{"compound": "cubic B1 F7 S1", "space_group": "P23, No. 195", "system": "NM calculation", "method": "r2SCAN+rVV10", "D_calc [g/cm^3]": 2.23, "cohesive energy E_c [eV/atom]": 4.06}
{"compound": "rhombohedral KSnBi intermetallic", "space_group": "R3m, No. 160", "method": "r²SCAN", "D_calc [g/cm^3]": 5.22, "E_hull (compound itself excluded from the hull) [meV atom⁻¹]": -25, "cohesive energy E_c [eV/atom]": 2.49}
{"compound": "tetragonal LiCu2Mn5Te8 (lithium copper manganese telluride)", "space_group": "P-4m2, No. 115", "method": "r²SCAN", "D_calc [g/cm^3]": 5.05, "E_hull (compound itself excluded from the hull) [meV atom⁻¹]": 77, "cohesive energy E_c [eV/atom]": 3.17, "electronic density of states at the Fermi level N(E_F) [per eV per atom]": 0.43}
{"compound": "orthorhombic P1 S1 Si1", "space_group": "Pnma, No. 62", "method": "r²SCAN", "D_calc [g/cm^3]": 1.94, "cohesive energy E_c [eV/atom]": 4.06}
{"compound": "trigonal Ta2NiSe6 (tantalum nickel selenide)", "space_group": "P-3m1, No. 164", "method": "r2SCAN+rVV10", "D_calc [g/cm^3]": 7.81, "E_hull (compound itself excluded from the hull) [meV atom⁻¹]": 35, "cohesive energy E_c [eV/atom]": 4.93, "electronic density of states at the Fermi level N(E_F) [per eV per atom]": 0.45}
{"compound": "Mg2ThS4", "space_group": "Imma", "method": "r²SCAN", "D_calc [g/cm^3]": 4.01, "cohesive energy E_c [eV/atom]": 4.85}
{"compound": "SiS", "space_group": "Cmc21", "method": "r2SCAN+D4", "D_calc [g/cm^3]": 2.24, "E_hull (compound itself excluded from the hull) [meV atom⁻¹]": 76, "lab value": "SiS (phase not stated): density = 1.85 g/cm³"}
{"compound": "monoclinic Ca2 F1 N4 Na1 Zn4", "space_group": "P2_1/m, No. 11", "method": "r²SCAN", "D_calc [g/cm^3]": 4.85, "E_hull (compound itself excluded from the hull) [meV atom⁻¹]": 42, "cohesive energy E_c [eV/atom]": 3.50}
{"compound": "TiSn9O20", "space_group": "C2/m", "method": "r²SCAN", "D_calc [g/cm^3]": 6.67, "E_hull (compound itself excluded from the hull) [meV atom⁻¹]": 11, "cohesive energy E_c [eV/atom]": 5.03}
{"compound": "trigonal Zr4TiO5 (zirconium titanium oxide)", "space_group": "P31m, No. 157", "method": "r2SCAN+U", "D_calc [g/cm^3]": 6.58, "E_hull (compound itself excluded from the hull) [meV atom⁻¹]": 48}
{"compound": "body-centered tetragonal ZnO", "method": "r²SCAN", "D_calc [g/cm^3]": 5.47, "E_hull (compound itself excluded from the hull) [meV atom⁻¹]": 33, "cohesive energy E_c [eV/atom]": 3.76, "lab value": "ZnO (wurtzite, P63mc): cohesive energy = 3.76 eV per atom; ZnO (zincite, P63mc): density = 5.6 g/cm³ (synthetic)"}
{"compound": "orthorhombic Cd4 Cs1 Hg2 Rb1 Te7", "space_group": "Cmm2, No. 35", "method": "r²SCAN", "D_calc [g/cm^3]": 5.80, "E_hull (compound itself excluded from the hull) [meV atom⁻¹]": 12, "cohesive energy E_c [eV/atom]": 2.15}